Computed values

With SevenNet-l3i5 (machine-learned potential), we obtain for Co2Pt3Cu [P4/mmm] a shear modulus (Hill average) of 75.34 GPa, a Young's modulus (Hill average) of 200.5 GPa, an elastic constant C11 of 339.6 GPa, an elastic constant C12 of 83.73 GPa, an elastic constant C13 of 167.6 GPa and an elastic constant C33 of 254.8 GPa.
With r2SCAN, we obtain for hexagonal ordered Mg2IrGe0.5Si0.5 [P-6m2, No. 187] a density of states within about 0.4 eV of the Fermi level of 0.254 states/eV per atom.
With r2SCAN, we obtain for a neutral In-on-Ga antisite (site 2 of 3) in monoclinic ordered In0.5Ga0.375Al0.125Sb [Pm, No. 6] (32-atom host supercell, chemical potentials taken from the elemental phases) a defect formation energy of 0.0 eV.
Calculations on the neutral S vacancy in tetragonal HfSiS [P4/nmm, No. 129] (24-atom host supercell, chemical potentials taken from the elemental phases) with PET-OMAD-S (machine-learned potential) yield a defect formation energy of 3.6 eV.
Calculations on triclinic ordered Sn1.25Ge0.25Si1.5N4 [P1, No. 1] with PBEsol yield a bulk modulus of 148 GPa.
With HSE06, we obtain for a (100)-oriented film of V4Rh5 (~8 Å thick ({110} of the parent cubic lattice)) a work function of 4.2 eV.
With r2SCAN+D3(BJ), we obtain for a freestanding sheet of rhombohedral bismuth telluride (2L) a mean electron mass of 0.10 m_e.
Calculations on a Zr atom occupying a vanadium lattice site in orthorhombic Ni3V2O8 (nickel orthovanadate) [Cmce, No. 64] (1 out of 4) with r2SCAN yield a net spin moment of the cell of 11 μB and a largest spin moment on one atom of 1.631 μB.
With vdW-DF3-opt1, we obtain for a (001)-oriented monoclinic Ti2V3C4 surface [C2/m, No. 12] (19.0-Å-thick slab) (remark: doubtful: it includes the strain energy of another functional's geometry) a surface energy of 2.6 J/m2.
With HSE06, we obtain for a Nb atom occupying a Ge lattice site in cadmium germanium phosphide chalcopyrite (1 out of 8) a substitution energy of 0.2 eV.
Calculations on a sheet of InGa3Se3S with r2SCAN+rVV10 yield an electron affinity of 3.9 eV.
With MACE-MPA-0 (machine-learned potential), we obtain for Rh2Ni [P-3m1] a bulk modulus of 251 GPa.